Simulation summary

Q: What does PBEsol+D3(BJ) give for a nanosheet of monoclinic GaInSe3 (space group C2/m) (1L nanosheet)?
A: The ionization energy is 6.20 eV.

Q: What does r2SCAN give for a neutral Ge vacancy (site 5 of 5) in SnGe3 (space group C2) (36-atom cell)?
A: The density of states within about 0.4 eV of the Fermi level is 0.187 states/eV per atom.

Q: What does CHGNet 0.3.0 (machine-learned potential) give for LaFe2AlO6 (space group Imm2)?
A: The lowest optical phonon at the zone centre (negative if imaginary) is 97.74 cm⁻¹.

Task: estimate the WC result for Ni_Si (site 1 of 2) in orthorhombic B3Si (space group Imma) (1-in-8 replacement) (remark: doubtful: the moment doesn't fit the electron count, so bands are partly filled on this k-mesh).
Answer: computed gap between filled and empty levels 0.000 eV

Q: What does N12 give for monoclinic Se6SnVZr (space group Cm)?
A: The density of states within about 0.2 eV of the Fermi level is 0.512 states/eV per atom, the spin polarisation near the Fermi level is 53.62 % and the largest spin moment on one atom is 1.036 μB.

Task: estimate the MACE-MPA-0 (machine-learned potential) result for V_Ni (q = 0) (next to 8 Al) in tetragonal Al6IrNi3Pt2 (space group P4mm) (relative to the pure elements, supercell of 48 atoms).
Answer: formation energy 1.11 eV

Task: estimate the HSE06 result for Hf_Ti in CGaTi2 MAX phase (1-in-16 replacement).
Answer: substitution energy 0.33 eV

Task: estimate the HISS result for Sn_Ge (q = 0) (site 5 of 6) in trigonal Ge6Si3Sn7 (space group P3m1) (48-site supercell).
Answer: density of states within about 0.4 eV of the Fermi level 0.079 states/eV per atom

Q: What does PBEsol give for I_Cl (site 2 of 3) in monoclinic Cl6HfHg3S2 (space group P2_1/c) (1-in-24 replacement)?
A: The lattice constant a is 6.917 Å, the lattice constant b is 7.500 Å, the lattice constant c is 12.94 Å, the mean distance from the doped site to its nearest neighbour is 2.895 Å and the change in volume per atom is 1.179 %.

Task: estimate the PBEsol result for Al_W (q = 0) in cubic AlNb6W (space group Pm-3) (relative to the pure elements, supercell of 32 atoms).
Answer: formation energy -0.86 eV

Q: What does rev-vdW-DF2 give for the (101) ThCr2Si2-type As2BaRu2 surface (space group I4/mmm) (film thickness 3.9 Å)?
A: The ionization energy is 4.34 eV.

Q: What does PBEsol give for the (010) monoclinic InO4Ru surface (space group P2/c) (film thickness 11.4 Å) (remark: not the ground state; doubtful: two programs disagree under PBEsol)?
A: The magnetic moment is 0.36 μB per atom.

Task: estimate the PBEsol+DMFT result for H_i (q = 0) in tetragonal IrO4Ru (space group I4_1md) (24-site supercell).
Answer: largest lasting moment of a d shell in the paramagnet 0.349 μB and largest instantaneous moment of a d shell 1.485 μB

Task: estimate the PBEsol result for the (010) surface of Pd4Au3 (space group Immm) (7.9 Å film).
Answer: work function 5.31 eV

Task: estimate the optB88-vdW result for a sheet of Ni5AsTe2 (space group I4/mmm) (2 layers).
Answer: density of states within about 0.2 eV of the Fermi level 0.753 states/eV per atom

Q: What does r2SCAN give for Zr_Nb (site 1 of 5) in tetragonal MoNb14Rh (space group P4/mmm) (1-in-28 replacement)?
A: The density of states within about 0.4 eV of the Fermi level is 1.045 states/eV per atom.